Calculated properties

According to DFT (PBEsol), orthorhombic In2Al3P5 (100) (space group Imm2) (6.0 Å thick film) has an average nearest-neighbor distance of 2.380 angstrom, a film thickness t from the outermost nuclear positions of 4.617 angstrom and a minimum atomic pair distance r_min of 2.322 angstrom.
At the DFT (PBE) level, monoclinic PtPdF8 (100) (space group C2) (13.5 Å thick film) shows an average nearest-neighbor distance of 1.925 angstrom, a film thickness t from the outermost nuclear positions of 13.19 angstrom and a minimum atomic pair distance r_min of 1.875 angstrom.
At the DFT (PBEsol) level, hexagonal MgCdZnTe3 (10-10) (space group P6_3mc) (11.6 Å thick film) shows an average nearest-neighbor distance of 2.688 angstrom, a film thickness t from the outermost nuclear positions of 9.849 angstrom and a minimum atomic pair distance r_min of 2.524 angstrom.
According to DFT-LDA, the (11-20) surface of α-NaFeO2-type SrHfN2 (space group R-3m) (4.9 Å film) has an average nearest-neighbor distance of 2.232 angstrom, a film thickness t from the outermost nuclear positions of 3.776 angstrom and a minimum atomic pair distance r_min of 2.071 angstrom.
According to DFT-LDA, indium antimonide-I (110) (9.1 Å thick film) has an average nearest-neighbor distance of 2.782 angstrom, a film thickness t from the outermost nuclear positions of 7.459 angstrom and a minimum atomic pair distance r_min of 2.770 angstrom.
At the DFT (PBE) level, hexagonal AgAl (11-20) (space group P-6m2) (8.9 Å thick film) shows an average nearest-neighbor distance of 2.719 angstrom, a film thickness t from the outermost nuclear positions of 7.182 angstrom and a minimum atomic pair distance r_min of 2.675 angstrom.
According to DFT (PBE), the (11-20) surface of HgCdSe2 (space group P3m1) (6.6 Å film) has an average nearest-neighbor distance of 2.638 angstrom, a film thickness t from the outermost nuclear positions of 4.749 angstrom and a minimum atomic pair distance r_min of 2.602 angstrom.
According to PBE+D3(BJ), a two-dimensional structure of orthorhombic hafnium pentatelluride (HfTe5) (space group Cmcm) (layer number N = 1) has an average nearest-neighbor distance of 2.890 angstrom, a thickness excluding van der Waals radii of 5.214 angstrom, a unit cell dimension a of 3.976 angstrom and a lattice parameter b of 13.56 angstrom.
At the DFT (PBEsol) level, tetragonal CuBiOTe (100) (space group P4/nmm) (4.0 Å thick film) shows an average nearest-neighbor distance of 2.259 angstrom, a film thickness t from the outermost nuclear positions of 2.425 angstrom and a minimum atomic pair distance r_min of 2.102 angstrom.
At the DFT (PBE) level, a two-dimensional structure of BiSb3Te4Se2 shows an average nearest-neighbor distance of 2.961 angstrom, a thickness excluding van der Waals radii of 7.351 angstrom, a unit cell dimension a of 4.255 angstrom, a lattice parameter b of 7.386 angstrom, an average nearest-neighbor distance around Bi (CN = 6) of 3.155 angstrom and an average nearest-neighbor distance around Sb (CN = 6) of 3.047 angstrom.
According to DFT (PBE), monoclinic HfSnO4 (100) (space group C2/m) (10.5 Å thick film) has an average nearest-neighbor distance of 2.062 angstrom, a film thickness t from the outermost nuclear positions of 8.873 angstrom and a minimum atomic pair distance r_min of 2.042 angstrom.
At the r2SCAN meta-GGA level, a (010)-oriented surface of orthorhombic gold(III) oxide (Au2O3) (space group Fdd2) (9.6 Å thick film) shows an average nearest-neighbor distance of 1.976 angstrom, a film thickness t from the outermost nuclear positions of 8.431 angstrom and a minimum atomic pair distance r_min of 1.948 angstrom.
According to rev-vdW-DF2, a sheet of Sn2Ge2Se3Te (space group Pm) (2 layers) has an average nearest-neighbor distance of 2.710 angstrom, a thickness excluding van der Waals radii of 20.64 angstrom and an average interlayer distance d of 11.84 angstrom.
At the DFT (PBE) level, O3-NaRuO2 (11-20) (4.7 Å thick film) shows an average nearest-neighbor distance of 2.061 angstrom, a film thickness t from the outermost nuclear positions of 3.691 angstrom and a minimum atomic pair distance r_min of 1.945 angstrom.
According to DFT (PBEsol), a slab cut parallel to the (110) plane of zinc selenide (ZnSe) (~8 Å thick, outermost Se replaced by O) has an average nearest-neighbor distance of 2.086 angstrom, a thickness excluding van der Waals radii of 4.645 angstrom and a distance from a substituted site to the nearest host atom in the film of 1.920 angstrom.
At the DFT (PBE) level, tetragonal In4GaBi5 (100) (space group I-4m2) (9.6 Å thick film) shows an average nearest-neighbor distance of 2.905 angstrom, a film thickness t from the outermost nuclear positions of 8.018 angstrom and a minimum atomic pair distance r_min of 2.783 angstrom.